Simulation summary

We ran r2SCAN molecular dynamics on one impact of a neutral 25 eV Ne atom on single-layer MoS₂ (incident along the normal, aimed at a point 0.1 Å from the highest Mo atom, on a line that passes 1.77 Å from S at the top and 1.80 Å from S at the top, slab at 0 K) (remark: not checked against measurements; a longer run might end differently; one trajectory, not a mean) and found that its number of broken bonds remaining in the slab is 0.00.
When a single indium atom on the (100) face of palladium is calculated with transition-state theory on r2SCAN+rVV10 with PBEsol's prefactor (remark: this method missed its lab check on barriers; the slab's magnetism may be an artefact; the prefactor is assumed, and may be tenfold off), the exchange rate per path with a surface atom at 25 °C is 0.0012 s⁻¹, the exchange rate per path with a surface atom at 100 °C is 1.5 s⁻¹, the exchange rate per path with a surface atom at 250 °C is 5400 s⁻¹ and the exchange rate per path with a surface atom at 400 °C is 500000 s⁻¹.
When the gas-phase protolysis transition state [VCl₄···(CH₃)₂NNH₂]‡ leading to V(CH₃N(CH₃)NH)Cl₃ + HCl (doublet PES) is calculated with ωB97X-D3(BJ), the unsigned imaginary frequency ν_i is 876 1/cm, the sum of Hirshfeld atomic charges Σq over the fragment from reactant 1 is -0.41 e and the net spin population on the first reactant fragment is 1.03.
We ran r2SCAN+rVV10 on a free-standing (210) film of 8 cation layers cut from antipolar orthorhombic (Pbca) Hf0.5Zr0.5O2 (indexed on a 10.0 × 5.2 × 5.1 Å cell, Hf and Zr in alternate planes, with 3 H2O taken up on each face per 73 Å² cell) (remark: not checked against measurements; sensitive to the arrangement of H) and found that its average metal–oxygen bond distance for O bonded to 3 cations on the side with the higher vacuum level is 2.10 angstrom, its mean Bader charge on O atoms coordinated to 3 cations on the higher-vacuum-level face is -1.31 e, its average bond length of 1-fold cation-coordinated OH at the termination with the higher vacuum level is 1.98 angstrom, its average partial charge (Bader) on OH attached to 1 cation on the face where the vacuum level is higher is -0.67 e, its average bond length d of OH with 2 cation neighbors on the higher-vacuum-level side is 2.17 angstrom and its average partial charge (Bader) on OH attached to 2 cations on the face where the vacuum level is higher is -0.69 e.
We ran LAK with a full core hole on r2SCAN geometries on an O atom (neighbours Ga at 1.81 Å (which has 4 O), Zn at 1.88 Å (4 O), Zn at 2.05 Å (4 O); 2.63 Å from the defect) at an O vacancy (charge +2; the missing O was bonded to 2 In and 1 Ga; nearest metals In at 2.3 Å, Ga at 2.7 Å, In at 2.8 Å, Ga at 3.1 Å and Ga at 3.3 Å) in amorphous In-Ga-Zn oxide (In:Ga:Zn = 1:4:1) (1 eV broadening, energy scale calibrated to ZnO's measured peak) (remark: not checked against measurements; a learned potential made the glass) and found that its O K-edge absorption cross section at the 1st of 4 peaks is 1.03 Mb, its σ_abs at O K-edge peak 2 of 4 is 0.80 Mb, its maximum cross-section of the 3rd of 4 peaks in the O K-edge absorption spectrum is 0.42 Mb and its peak absorption cross section σ_peak at the oxygen K edge (4th peak out of 4) is 0.47 Mb.
When F on O's site next to Si on Hf's site in HfO2 in Pca21 (charge 0, spin 1/2, on the O site with 3 Hf at a mean 2.10 Å, about C1 symmetry, nucleus: Hf with 7 O at 2.02 to 2.26 Å, 3.39 Å from the atom with the most spin) is calculated with PBEsol on HSE06 geometries (remark: this charge is never the stable one; the electron may be partly the host's own; the isotropic part lacks core polarization), the isotropic hyperfine coupling constant of ¹⁷⁷Hf is 17.7 MHz and the ¹⁷⁷Hf anisotropic hyperfine parameter b (A∥ = a + 2b) is 1.07 MHz.
When the gas-phase reaction MoOCl4 + Si(CH3)(OSiH3)3 → Mo(OSi(OSiH3)3)(CH3)Cl4 (second reactant: a molecular model of a methyl; surface modeled: a low-k organosilicate) is calculated with transition-state theory with Eckart tunneling on ωB97M-V//ωB97X-D3(BJ) (ωB97X-V for some structures) (remark: not checked against measurements; a lower saddle may exist), the log10 rate constant (cm3 molecule-1 s-1, 100 °C, high-P limit) is -45.6, the log10 rate constant (cm3 molecule-1 s-1, 200 °C, high-P limit) is -39.4, the log10 rate constant (cm3 molecule-1 s-1, 300 °C, high-P limit) is -35.4 and the log10 rate constant (cm3 molecule-1 s-1, 400 °C, high-P limit) is -32.5.
We ran r2SCAN+rVV10 on the etch step (*Si)3Si(OH) + H2O(g) + H2O(g) → (*Si)2Si(OH)2 + *SiH + H2O(g) (H2O breaking the Si-Si back bond, with a second H2O as the proton's relay) on Si(111), with one OH on each top Si atom (1.15 nm² cell) (remark: this method missed its lab check on barriers; a barrierless path may exist; a higher saddle may lie on the way; the saddle covers only a later part of the step; the saddle covers only part of the step) and found that its reverse activation energy relative to the adsorbed products is 1.83 eV.